| Formula | Space group | Case | Functional | Remark | Result |
|---|---|---|---|---|---|
| the product complex of the gas-phase ligand exchange WH3(O)F + SiH4 → WH4(O) + SiH3F | - | singlet | ωB97M-V//ωB97X-D3(BJ) (ωB97X-V for some structures) | not checked against measurements | ΔH_298 with respect to the isolated reactants -26.7 kJ/mol |
| beta-Ga2O3 | C2/m | vacancy of Ga next to interstitial H, on the Ga site with 4 O neighbours at a mean 1.84 Å, net spin 1 μB at charge -1 and 0 μB at charge -2, in a metastable form at charge -2 | hybrid DFT (HSE06) | the host also self-traps holes; such energies were too low in their lab check | vertical photoluminescence energy for hole capture at charge -2 0.99 eV; E_abs for hole photoemission to the valence band from q = -1 (vertical) 3.53 eV |
| oxygen vacancy in amorphous indium–gallium–zinc oxide (In:Ga:Zn atomic ratio 3:2:1) | - | - | HSE06 + transition-state theory with r2SCAN prefactors | a learned potential made the glass; not checked against measurements | σ(Ea) of the defect diffusivity across samples, q = +2, T = 100–400 °C 0.23 eV |
| gaseous CoO(OH)2 | - | name: dihydroxooxocobalt | binary-encounter-Bethe (BEB) theory on G0W0 levels//ωB97X-D3(BJ) | not checked against measurements | ionization rate constant Kiz for Maxwellian electrons at Te = 2 eV 1e-16 m³/s; ionization rate constant Kiz for Maxwellian electrons at Te = 3 eV 1.1e-15 m³/s; ionization rate constant Kiz for Maxwellian electrons at Te = 5 eV 8.2e-15 m³/s; ionization rate constant Kiz for Maxwellian electrons at Te = 10 eV 4.9e-14 m³/s |
| wurtzite GaN | P63mc | interstitial Fe, charge +1, 3 unpaired electrons, no free-carrier scattering, 1e20 defects/cm³, averaged over directions | PBEsol (partly with r2SCAN force constants) + T-matrix and Boltzmann transport | the same calculation in r2SCAN missed its lab check on dopants that give free carriers; the defect's scattering is probably a little low; leaves out scattering by the defect's spin or reorientation | κph at 300 K for a 20 nm phonon-boundary scattering length 14.0 W/m·K; κph at 300 K for a 100 nm phonon-boundary scattering length 27.3 W/m·K; κph at 300 K for a 1000 nm phonon-boundary scattering length 48.2 W/m·K |
| Y2O3 in non-crystalline form | - | reaction Y-O + H2 → Y-H + H-O of one molecule with one Y-O bond, for one 2.29 Å Y–O linkage taken as typical, its attacked Y having 6 bonds to O and its outgoing O bridging 4 Y at 99°, 114° and 120° to the linkage | r2SCAN on r2SCAN+rVV10 geometries | the same calculation in r2SCAN+rVV10 missed its lab check on reaction energies; a learned potential made the glass; other bonds change too; the search is unsure in glasses with a metal; the molecule splits at another bond first; the attacked bond doesn't fully break | net reaction energy E_rxn (reference: molecule in vacuum and empty glass matrix, negative values favorable) 1.16 eV |
| monoclinic hafnium oxide | P21/c | (Mg_Hf–Sc_Hf) defect complex, charge 0, spin 1/2, about C1 symmetry, nucleus: O with 3 Hf at 2.05 to 2.12 Å, 3.26 Å from the atom with the most spin | DD-PBE0 on HSE06 geometries | - | Fermi contact hyperfine coupling a_iso of ¹⁷O -9.87 MHz; anisotropic ¹⁷O hyperfine coupling constant b (A∥ = a + 2b) -9.58 MHz; e²qQ/h for ¹⁷O -0.95 MHz; net unpaired spin inside the atomic Voronoi polyhedron 0.054 electrons |
| amorphous GaZnO_x (Ga/Zn = 2/1) | - | O atom (bonded to 3 Ga and 1 Zn; 2.94 Å from the defect) at interstitial H (charge +1; as a hydroxyl; nearest metals Zn at 2.4 Å, Ga at 2.4 Å, Ga at 2.5 Å, Zn at 2.6 Å and Ga at 2.7 Å) | DFT (r2SCAN) | not checked against measurements; a learned potential made the glass; without the cell's charged background, about 0.2 eV higher per unit of positive charge; with the core hole its sign may differ | initial-state contribution to the O 1s binding energy shift from the average over O atoms in the defect-free film 0.50 eV; initial-state ΔBE(O 1s) vs. the same atom without the defect 0.23 eV |
| SiH2CH3 adsorbed on Si-terminated MnP-type RhSi(011) (axes b < a < c) precovered with 8.8 CH3 per nm² | - | 1.58 nm² surface supercell | rev-vdW-DF2 | the layer rearranges into a lower form than its reference; the search may have missed a lower arrangement of the layer | shortest Si-Rh distance (adsorbate Si, surface Rh) 2.40 Å; minimum Si(ads)-Si(surf) bond distance 2.87 Å; shortest H-Rh distance (adsorbate H, surface Rh) 1.69 Å; C–H bond distance in the adsorbate 1.10 Å; C–Si bond distance in the adsorbate 1.90 Å; maximum Si-H bond length within the adsorbate 1.67 Å |
| ruthenium | P63/mmc | interstitial O paired with W substituting for Ru, 3.14 Å pair in a 96-site cell, 2 host atoms common to both first shells, O–Ru coordination number 4 | DFT (r2SCAN) | - | change in relaxation volume upon pair formation -0.1 Å3; maximum displacement d_max of the host atoms 0.37 Å; W Bader charge 0.85 e; d_min(W-Ru) 2.62 Å; off-center displacement of W 0.03 Å; O Bader charge -0.96 e |
| Hf0.5Zr0.5O2, polar orthorhombic Pca21 structure, O sublattice 3.12% vacant with no charge compensation | - | one Hf16Zr16O62 quasi-random supercell as a single-domain (001) film, equibiaxial strain of -2%, Voigt axes set with 1 on the long axis and 3 on the polarization vector counted from the fluorite structure | DFT (LDA) | not checked against measurements | elastic modulus C44 93 GPa; elastic modulus C55 106 GPa; elastic modulus C66 153 GPa |
| the gas-phase protolysis RuCl4 + CH3CH(CH3)OH → Ru(CH3CH(CH3)O)Cl3 + HCl | - | - | ωB97X-D3(BJ) | - | Ru-O distance (new bond, first product) 1.79 Å; Mayer bond order of the new Ru-O bond in the first product 1.06; q_Hirshfeld(Ru) in product 1 0.55 e; newly formed H–Cl bond distance in product 2 1.28 Å; MBO of the newly formed H–Cl bond in product 2 0.99 |
| pre-reactive complex for the protonolysis reaction In(CH3O)2F + CH3OH → In(CH3O)3 + HF in the gas phase | - | singlet state | r2SCAN-D4//ωB97X-D3(BJ) | not checked against measurements | ΔH_298 with respect to the isolated reactants -82.8 kJ/mol |
| amorphous InGaO_x (In/Ga = 1/2) | - | O atom (neighbours Ga at 1.81 Å (which has 4 O), Ga at 1.88 Å (5 O), In at 2.14 Å (6 O)), non-defective cell, melt-quench realization 6 | HSE06 ΔSCF on r2SCAN geometries | not checked against measurements; a learned potential made the glass | O 1s binding energy relative to the average for oxygen in the defect-free film -0.38 eV |
| Cu3Pt | Pm-3m | (111) surface plane, L1₂ structure, 17.0-Å-thick slab relaxed in the 1×1 cell, cleavage between layers separated by 2.13 Å, mixed Cu/Pt outer layers on both sides, the Cu atom lying 2.10 Å below the outermost atom | DFT (r2SCAN) | - | vertical shift from the bulk lattice site (positive towards the vacuum) 0.00 Å; displacement parallel to the surface from the ideal bulk site 0.00 Å; net Bader charge 0.25 e; d_min(Cu-Cu) 2.578 Å |
| aqueous hydrolysis of the Si-O bond of the silicon cluster model SiH2(SiH3)-OH | - | associative mechanism, in pure water, 3 extra water molecules treated explicitly | ωB97M-V/C-PCM//B3LYP-D4 | this method missed its lab check; the change with temperature is unreliable | log₁₀(k_TST/s⁻¹) per bond (pure H₂O, 80 °C) -3.9; log₁₀(k_TST/s⁻¹) per bond (pure H₂O, 160 °C) -2.4 |